Calculations on the reaction 1/2 Cl2(g) → Cl(surface) on initially clean Au(111) after adsorption of 10.3 Cl atoms per nm² (0.87 nm² cell) with rev-vdW-DF2//r2SCAN+rVV10 (remark: r2SCAN+rVV10 missed its lab check; a rebuilt layer, which a real surface needn't reach) yield a mean reaction energy (from zero up to this coverage) of -0.82 eV and a mean reaction energy (from 6.9 per nm² up to this coverage) of -0.49 eV.